DFT results

When Ag₂SiTe₂Se [Cmc2₁, #36] is calculated with DFT-HSE06, the calculated E_g^dir is 1.45 eV. When MgTiN₂ [I4₁/amd, #141] is calculated with DFT-r2SCAN, the electron band mass is 0.33 m_0. When the (01-18) surface of CuSiAsS [R3m] is calculated with r2SCAN+rVV10 (remark: may be polar), the surface energy is 0.9 J m-2. We ran DFT-r2SCAN on LaSc₂S₄ [Cmcm, #63] and found that its electrical resistivity of a square nanowire 8 nm wide at room temperature (r2SCAN, with any SOC correction) is 57.7 μΩ·cm, its electron transport relaxation time τ_tr at room temperature (Drude model, r2SCAN, incl. any SOC correction) is 11.0 fs, its ρ_ph(77 K) from Ziman's formula (r2SCAN, with any SOC correction) is 10.77 μΩ·cm, its plasma frequency (r2SCAN, with any SOC correction) is 2.33 eV, its d ln ρ_e-ph/dT at room temperature (r2SCAN, SOC-corrected where applicable) is 0.376 % per K and its ratio of the resistivity along the least conductive direction to that along the most conductive is 3.93. We ran DFT-r2SCAN on AgSn₄ [Ccce, #68] and found that its heat of formation is 0.1 eV per atom. When SrTb₂O₄ [Pnma, #62] is calculated with DFT-HSE06 (remark: 4f levels left out), the calculated E_g^dir is 5.16 eV. We ran DFT-r2SCAN on Ba₂IrAu [P3̄m1, #164] and found that its shear modulus of elasticity is 16 GPa and its elastic modulus (E) is 44 GPa. We ran DFT-HSE06 on Rb₂SiAs₂ [Ibam, #72] and found that its calculated band gap is 1.7 eV. We ran DFT-r2SCAN on Zr₂NTe [R3m, #160] and found that its shear modulus of elasticity is 76 GPa and its elastic modulus (E) is 193 GPa. We ran DFT-r2SCAN on Sc3Zr2N4 [R-3m] and found that its volumetric mass density is 5.23 g/cm3, its decomposition energy ΔE_d (compound minus competing phases) is 60 meV per atom, its cohesive energy per atom is 6.59 eV per atom and its density of states at the Fermi level is 0.32 per eV per atom. We ran r2SCAN+rVV10 on Hf₂Zr₃Ge₂Sb₂ [Cmcm, #63] and found that its shear modulus of elasticity is 82 GPa and its elastic modulus (E) is 203 GPa. When CaZnTeS [R3m, #160] is calculated with DD-RSH-CAM with spin-orbit coupling, the calculated DD-RSH-CAM minimum direct gap minus fundamental gap is 0.02 eV. We ran r2SCAN+U, with HSE06's ε∞ on MnZrO₃ [R3c, #161] and found that its static relative permittivity is 23. We ran DFT-r2SCAN on the (011) surface of LaMg3Ir [P21/m] and found that its surface energy is 0.8 J m-2. When PtAg₈ [I4/mmm, #139] is calculated with DFT-r2SCAN, the shear modulus of elasticity is 36 GPa and the elastic modulus (E) is 97 GPa. When Mg₂MnF₆ [P3̄1m, #162] is calculated with DFT-HSE06, the calculated E_g^dir is 6.15 eV.